Lu2O3 (space group P-3m1) (at the lattice parameters of La2O3) was studied in DFT-PBE, where its calculated minimum direct band gap equals 2.535 eV. Experimentally, unstrained Lu2O3 (Ia-3) has a band gap of 5.5 eV. Ag2SiTeO6 (space group R3) (+3.6% biaxial strain in the (0001) plane, other dimensions held) was studied in DFT (LDA) (remark: doubtful), where its strain energy equals 32.93 meV atom⁻¹.